First-principles data

LDA gives Sc2IrAg [P4/mmm] a density of states within about 0.4 eV of the Fermi level of 0.650 states/eV per atom.
r2SCAN+rVV10 predicts that CoAl3 [P63/mmc] has a formation energy of -0.37 eV/atom. Measurements on CoAl3 (phase not stated) find a formation enthalpy of -36.4 kcal/mol (298 K).
HSE06 predicts that the CsAuSe3 (001) surface [C2/c] (10.6-Å-thick slab) has a mean distance to the nearest neighbour of 2.628 Å, a distance between the film's outermost nuclei of 10.10 Å and a shortest distance between two atoms of 2.357 Å.
WC gives a neutral missing Cl atom (v_{Cl}) in NaICl2 [R-3m] (28 atoms/cell) (remark: doubtful: the moment doesn't fit the electron count, so bands are partly filled on this k-mesh) a net spin moment of the cell of 0.611 μB and a largest spin moment on one atom of 0.082 μB.
MACE-MPA-0 (machine-learned potential) predicts that the CoAg3Zn4 (110) surface [P4/mmm] (4.0-Å-thick slab) has a surface energy of 0.90 J/m2.
PBEsol predicts that the TaAlSi (0001) surface [P3212] (6.7-Å-thick slab) has a density of states within about 0.2 eV of the Fermi level of 0.697 states/eV per atom.
r2SCAN+D3(BJ) gives In8N3As5 [Pmm2] a calculated gap between filled and empty levels of 0.000 eV.
PBEsol predicts that neutral antisite Pd on the Ta sublattice (Pd_{Ta}) in Ta2VPd9 [P4/mmm] (24 atoms/cell) (remark: not the ground state) has a density of states within about 0.4 eV of the Fermi level of 0.619 states/eV per atom, a spin polarisation near the Fermi level of 52.05 %, a net spin moment of the cell of 2.811 μB and a largest spin moment on one atom of 1.813 μB.
PBEsol gives Mo2Mn2VCo [C2/m] a formation energy of -0.11 eV/atom.
HSE06 gives N-site P (P_{N}) in CaCo2B2N [I4/mmm] (on 1 of 5 sublattice sites) a density of states within about 0.4 eV of the Fermi level of 0.201 states/eV per atom, a spin polarisation near the Fermi level of 1.90 %, a net spin moment of the cell of 7.445 μB and a largest spin moment on one atom of 1.213 μB.
r2SCAN predicts that the (001) facet of low cristobalite (silica) (12.3-Å-thick slab) has an electron affinity of 3.95 eV. In experiments on SiO2 (phase not stated), the electron affinity is 0.9 eV.
PBEsol+DMFT gives Fe4Te3SeS4 [Cm] a largest lasting moment of a d shell in the paramagnet of 0.455 μB, a largest instantaneous moment of a d shell of 1.714 μB and a mass enhancement of the quasiparticles of 1.365.